First-principles data

Task: estimate the HSE06 on r2SCAN geometries result for a Ga atom (bonded to 4 O; 3.04 Å from the defect) at an O vacancy holding two H (charge 0; as two H on metals; the missing O was bonded to 3 In and 1 Ga; nearest metals In at 1.9 Å, In at 2.1 Å, Ga at 2.4 Å, In at 2.5 Å and In at 3.9 Å) in a-InGaO (In:Ga = 1:1) (remark: such values missed their lab check; a learned potential made the glass).
Answer: ⁷¹Ga QCC (C_Q) -28.9 MHz

Q: What does LAK on r2SCAN geometries give for a Ga atom (bonded to 5 O at 1.83 to 2.22 Å) (the higher in coupling of 2 such) in amorphous In-Ga-Zn-O (In:Ga:Zn = 3:2:1) (sample 4, generated by quenching, no defect introduced) (remark: such values missed their lab check; a learned potential made the glass)?
A: The ⁷¹Ga QCC (C_Q) is 23.9 MHz.

Q: What does HSE06 on r2SCAN geometries give for a Ga atom (bonded to 4 O; 3.99 Å from the defect) at an O vacancy holding one H (charge +1; as H on metal; the missing O was bonded to 2 Ga and 1 Zn; nearest metals Ga at 1.7 Å, Zn at 3.0 Å, Ga at 3.0 Å, Ga at 3.2 Å and Ga at 3.5 Å) in a-GaZnO (Ga:Zn = 2:1) (remark: such values missed their lab check; a learned potential made the glass; includes a lasting rearrangement of the glass)?
A: The ⁷¹Ga QCC (C_Q) is 12.0 MHz.

Q: What does LAK on r2SCAN geometries give for a Ga atom (bonded to 4 O; 3.74 Å from the defect) at an O vacancy holding one H (charge +1; as H on metal; the missing O was bonded to 3 Ga; nearest metals Ga at 1.8 Å, Ga at 2.1 Å, Ga at 2.9 Å, Ga at 3.1 Å and Ga at 3.7 Å) in a-GaZnO (Ga:Zn = 5:1) (remark: such values missed their lab check; a learned potential made the glass; includes a lasting rearrangement of the glass)?
A: The ⁷¹Ga QCC (C_Q) is 8.0 MHz.

Task: estimate the r2SCAN with semicore states result for a Ga atom (bonded to 5 O at 1.92 to 1.96 Å) in a-InGaO (In:Ga = 1:5) (sample 7, generated by quenching, no defect introduced) (remark: such values missed their lab check; a learned potential made the glass).
Answer: ⁷¹Ga QCC (C_Q) 20.3 MHz

Q: What does LAK on r2SCAN geometries give for a Ga atom (bonded to 4 O; 3.79 Å from the defect) at an O vacancy (charge +2; the missing O was bonded to 1 In, 1 Ga and 1 Zn; nearest metals Zn at 1.9 Å, In at 2.2 Å, Zn at 2.5 Å, Ga at 3.1 Å and Zn at 3.4 Å) in amorphous InGaZnO4 (cooled at 270 K/ps) (remark: such values missed their lab check; a learned potential made the glass; includes a lasting rearrangement of the glass)?
A: The ⁷¹Ga QCC (C_Q) is 14.1 MHz.

Task: estimate the r²SCAN result for a Ga atom (with a share of the trapped electrons; neighbours O at 1.87, 1.88 and 2.03 Å; H at 1.99 Å; nearest metal Zn at 2.40 Å; 1.72 Å from the defect) at an O vacancy holding one H (charge -1; as H on metal; the missing O was bonded to 2 Ga and 1 Zn; nearest metals Ga at 1.7 Å, Ga at 2.0 Å, Zn at 2.2 Å, Ga at 3.6 Å and Ga at 3.6 Å) in a-GaZnO (Ga:Zn = 1:1) (remark: such values missed their lab check; a learned potential made the glass; metals trap two of the electrons).
Answer: ⁷¹Ga QCC (C_Q) 20.6 MHz and asymmetry parameter η of the electric field gradient tensor 0.77

Q: What does LAK on r2SCAN geometries give for a Ga atom (bonded to 4 O at 1.81 to 1.86 Å) in amorphous In-Ga-Zn-O (In:Ga:Zn = 1:4:1) (sample 8, generated by quenching, no defect introduced) (remark: such values missed their lab check; a learned potential made the glass)?
A: The ⁷¹Ga QCC (C_Q) is 18.0 MHz.